First-principles data

LDA gives a thin film exposing the (110) face of Sc4Ru3Si (thickness ≈ 9 Å, indices referred to the ordered cell, Ni substituted for the outermost Ru) a density of electronic states g(E) within roughly 0.2 eV on either side of the Fermi level of 0.633 states/eV per atom. HSE06 gives a (11-20)-oriented Ti4C2PSe surface (P-6m2) (6.4-Å-thick slab) a density of electronic states g(E) within roughly 0.2 eV on either side of the Fermi level of 0.339 states/eV per atom. r2SCAN predicts that a thin film exposing the (100) face of CaAuGa (thickness ≈ 8 Å, indices referred to the ordered cell, Y substituted for the outermost Ca) has a density of electronic states g(E) within roughly 0.2 eV on either side of the Fermi level of 0.544 states/eV per atom. HSE06 gives Fe2Co2Ge (R-3m) a density of electronic states g(E) within roughly 0.2 eV on either side of the Fermi level of 0.305 states/eV per atom, a spin polarization around the Fermi energy of -33.79 % and a max. atomic spin moment ms of 3.120 μB. r2SCAN+D3(BJ) predicts that a (110)-oriented Y5Cu4Ga surface (P4/mmm) (4.9-Å-thick slab) (remark: doubtful) has a density of electronic states g(E) within roughly 0.2 eV on either side of the Fermi level of 1.073 states/eV per atom. PBEsol predicts that a thin film exposing the (100) face of CaCo4As2 (thickness ≈ 14 Å, indices referred to the ordered cell, Sb substituted for the outermost As) has a density of electronic states g(E) within roughly 0.2 eV on either side of the Fermi level of 1.059 states/eV per atom, a spin polarization around the Fermi energy of -12.82 % and a max. atomic spin moment ms of 1.411 μB. AM05 gives Ti2ZnGe3 (Amm2) a density of electronic states g(E) within roughly 0.2 eV on either side of the Fermi level of 0.506 states/eV per atom. vdW-DF-C09 predicts that a (010)-oriented PtNi2Cu3 surface (Cm) (7.8-Å-thick slab) has a density of electronic states g(E) within roughly 0.2 eV on either side of the Fermi level of 1.087 states/eV per atom, a spin polarization around the Fermi energy of -46.89 % and a max. atomic spin moment ms of 0.580 μB. SOGGA gives a (10-10)-oriented PdNi3 surface (R-3m) (5.2-Å-thick slab) a density of electronic states g(E) within roughly 0.2 eV on either side of the Fermi level of 1.768 states/eV per atom, a spin polarization around the Fermi energy of -76.47 % and a max. atomic spin moment ms of 0.832 μB. LDA predicts that a (0001)-oriented Co3Ga2Al2 surface (R-3m) (12.8-Å-thick slab) has a density of electronic states g(E) within roughly 0.2 eV on either side of the Fermi level of 0.728 states/eV per atom. r2SCAN+rVV10 predicts that a (100)-oriented WRuNi2 surface (I-4m2) (5.5-Å-thick slab) has a density of electronic states g(E) within roughly 0.2 eV on either side of the Fermi level of 1.188 states/eV per atom. HSE06 predicts that a thin film exposing the (100) face of Pd8SbTe2 (thickness ≈ 7 Å, indices referred to the ordered cell, Se substituted for the outermost Te) has a density of electronic states g(E) within roughly 0.2 eV on either side of the Fermi level of 0.215 states/eV per atom. r2SCAN predicts that the (001) surface of YAl (Cmcm) (4.4 Å film) has a density of electronic states g(E) within roughly 0.2 eV on either side of the Fermi level of 1.202 states/eV per atom. HSE06 gives a (11-20)-oriented Sc4Cu2ZnAl surface (R-3m) (4.6-Å-thick slab) a density of electronic states g(E) within roughly 0.2 eV on either side of the Fermi level of 0.657 states/eV per atom. r2SCAN gives Y3Sc2 (R-3m) a density of electronic states g(E) within roughly 0.2 eV on either side of the Fermi level of 1.608 states/eV per atom. HSE06 gives a thin film exposing the (001) face of ScHfNi (thickness ≈ 8 Å, indices referred to the ordered cell, Si substituted for the outermost Sc) (remark: doubtful: the average over energy may be far from the value at the Fermi level itself, and can even change the other way) a density of electronic states g(E) within roughly 0.2 eV on either side of the Fermi level of 0.575 states/eV per atom.